Simulation summary

According to DFT-r2SCAN, rhombohedral gallane (GaH3) (R-3c, No. 167) (at 10 GPa) has a lattice constant a of 4.164 Å, a lattice constant c of 11.47 Å, a density of 4.209 g/cm³, a mean distance to the nearest neighbour of 1.699 Å and a mean distance from the Ga site to its 6 nearest neighbours of 1.699 Å. According to DFT-r2SCAN, Li2CaZrAs4 (P4mm) (+0.75% biaxial strain in the (110) plane) has a lattice constant a of 3.803 Å, a lattice constant c of 10.67 Å, a density of 4.790 g/cm³, a mean distance to the nearest neighbour of 2.684 Å, a shortest distance from Ca to its first shell of neighbours of 2.996 Å and a longest distance from Ca to its first shell of neighbours of 3.203 Å. At the DFT-r2SCAN level, auricupride (AuCu3) shows a lattice constant a of 3.737 Å, a density of 12.33 g/cm³, a mean distance to the nearest neighbour of 2.642 Å, a shortest distance from Cu to its first shell of neighbours of 2.642 Å and a longest distance from Cu to its first shell of neighbours of 2.642 Å. When it is measured, a = 3.747 Å (L1_2). According to DFT-r2SCAN, orthorhombic Y2Ni8SiGe (Immm, No. 71) (biaxial ε∥ = +2%, (001) plane) has a lattice constant a of 5.119 Å, a lattice constant b of 8.047 Å, a lattice constant c of 8.076 Å, a density of 7.468 g/cm³, a mean distance to the nearest neighbour of 2.432 Å and a shortest distance from Ni to its first shell of neighbours of 2.354 Å. According to DFT-r2SCAN, orthorhombic InGaPSb (P2221, No. 17) (biaxial ε∥ = +1%, (001) plane) has a lattice constant a of 6.075 Å, a lattice constant b of 6.096 Å, a lattice constant c of 5.926 Å, a density of 5.104 g/cm³, a mean distance to the nearest neighbour of 2.538 Å and a shortest distance from Sb to its first shell of neighbours of 2.648 Å. According to DFT-r2SCAN, monoclinic RuAlO4 (P21/c, No. 14) has a lattice constant a of 5.354 Å, a lattice constant b of 4.494 Å, a lattice constant c of 5.385 Å, a density of 5.395 g/cm³, a mean distance to the nearest neighbour of 1.896 Å and a β of the conventional cell of 114.2 °. At the DFT-r2SCAN level, rhombohedral InGa2Al3As6 (R3, No. 146) shows a lattice constant a of 7.016 Å, a lattice constant c of 19.99 Å, a density of 4.588 g/cm³ and a mean distance to the nearest neighbour of 2.467 Å. According to DFT-r2SCAN, rhombohedral ordered Ga0.4Al0.6P (R3m, No. 160) has a lattice constant a of 3.864 Å, a lattice constant c of 47.31 Å, a density of 3.056 g/cm³ and a mean distance to the nearest neighbour of 2.365 Å.